Computed values

formula	system	theory	remark	l = 0 component of the spin population in the atom's PAW augmentation sphere [electrons]	np↑ − np↓ within the atomic PAW sphere [electrons]
InGaZnO4 (amorphous, quench rate = 3 K/ps)	O atom (neighbours Zn at 1.97 Å (which has 4 O), In at 2.07 Å (5 O), In at 2.09 Å (5 O); 2.4 Å from the defect) at an O vacancy (charge +1; the missing O was bonded to 2 In, 1 Ga and 1 Zn; nearest metals Ga at 1.5 Å, Zn at 2.0 Å, In at 2.1 Å, In at 2.6 Å and Zn at 3.3 Å)	LAK on r2SCAN geometries	a learned potential made the glass; this form is never the stable one in HSE06	0.004	0.035